At the r2SCAN meta-GGA level, O_i in low-density a-InGaZnO4 (ρ = 5.53 g/cm³) (charge 0, as a peroxide ion, with O bonded to Ga at 1.94 Å, In at 2.19 Å, and O bonded to Ga at 2.02 Å, In at 2.14 Å) (remark: a learned potential made the glass) shows an internuclear separation of the bonded O–O pair of 1.451 angstrom, a highest local vibrational mode frequency of the defect (harmonic, frozen host) of 945 cm^-1 and an average Bader effective charge of the O in question of -0.70 e.
According to r2SCAN meta-GGA, self-trapped holes (a peroxide at charge +2) in amorphous In-Zn oxide (In:Zn = 5:1) (charge +2, as a peroxide ion, with O bonded to In at 2.23 Å, In at 2.26 Å, In at 2.55 Å, and O bonded to In at 2.16 Å, In at 2.31 Å) (remark: a learned potential made the glass) has an internuclear separation of the bonded O–O pair of 1.482 angstrom, a highest local vibrational mode frequency of the defect (harmonic, frozen host) of 858 cm^-1 and an average Bader effective charge of the O in question of -0.70 e.